DFT results

Formula; Space group; System; Method; Remark; Result
ScMg2Se3F; #187; under biaxial strain of -3% in the (0001) plane; WC; -; mean atomic volume 17.6 Å3/atom
SnGeO4; #65; +0.5% strain applied along the [100] axis; HSE06@PBE; -; computed direct gap Eg,dir 2.310 eV
Mg3MnZn2O6; #156; P3m1 chemical order, 25% hetero-pairs; hybrid DFT (HSE06); not the ground state; magnetization M 0.42 μB per atom
Ti6GaPb; #200; -; MACE-MPA-0 (machine-learned potential); -; formation energy -0.17 eV per atom
Al3InSb2As2; #25; -; SevenNet-l3i5 (machine-learned potential); -; formation energy -0.26 eV per atom
Ag2CuIn; #156; pressurized to 2.5 GPa; DFT (r2SCAN); -; "cell length a 2.951 Å; c 8.995 Å; crystallographic density Dx 9.645 g cm⁻³; mean NN distance 2.746 Å; mean In-site bond distance (CN = 12) 2.908 Å"
HfMoS4; P-6m2; -; r²SCAN+D3(BJ); -; mean atomic volume 19.8 Å3/atom
ZrVN2; #166; -; PET-OMAD-S (machine-learned potential); -; "elastic stiffness constant C44 181.8 GPa; Poisson's ratio (Voigt–Reuss–Hill average) 0.292; longitudinal wave velocity of the polycrystalline aggregate 7.966 km/s; transverse sound velocity vt of the polycrystalline aggregate 4.321 km/s; elastic-constant Debye temperature TD 664.6 K"
Cu4SiCS6; C2; -; DFT-PBEsol; -; mean atomic volume 17.4 Å3/atom
Pb4SnSe5; I4/mmm; -; hybrid DFT (HSE06); doubtful: the k-points may have missed a band edge, or a crossing of bands; computed E_gap 0.37 eV
NbSi2C2Sn; Imm2; at 3 GPa; DFT (r2SCAN); -; "cell length a 3.002 Å; cell parameter along the b axis 3.062 Å; c 18.92 Å; crystallographic density Dx 5.571 g cm⁻³; mean NN distance 2.041 Å"
SrLaGaO4; #107; -; WC; -; directionally averaged hole effective mass (harmonic mean) 2.232 m_e
Zr3V2N5; #71; -; MACE-MPA-0 (machine-learned potential); -; B0 223 GPa
CsVOF3; #55; -; DFT (r2SCAN); -; magnetization M 0.17 μB per atom
HfGe2TiO8; C2/m; +2% biaxial strain in the (010) plane; GW (G0W0@PBE); -; computed E_gap 3.09 eV
RuNiSi4; #123; -; DFT (r2SCAN); -; mean atomic volume 13.9 Å3/atom